DFT results

| Formula | Case | Method | Remark | Result |
|---|---|---|---|---|
| amorphous-phase InGaZnO₄ | O atom (bonded to 1 Ga and 2 Zn; 2.72 Å from the defect) at interstitial H (charge -1; as H on metal; nearest metals Zn at 1.8 Å, Ga at 1.8 Å, In at 2.1 Å, In at 2.7 Å and Zn at 3.1 Å) | LAK on r²SCAN geometries | such values missed their lab check; a learned potential made the glass; usually not the lowest form at this charge; the sign means little, as η is near 1 | ¹⁷O QCC (C_Q) 4.03 MHz |
| amorphous SiO₂ with 4.1 OH/nm² | reaction O-SiH2I* + H2O → O-SiH2(OH)* + HI (co-reactant's ligand exchange; following O-H* + SiH2I2 → O-SiH2I* + HI; the grafted Si is bonded to one O of the surface), surface cell area 1.45 nm² | transition-state theory on ωB97M-V//r²SCAN+rVV10 | r2SCAN+rVV10 missed its lab check on barriers; one patch of a glass that a learned potential made | log10 of the rate constant in s⁻¹ from the adsorbed state at 300 °C 5.0; log10 of the rate constant in s⁻¹ from the adsorbed state at 400 °C 5.9 |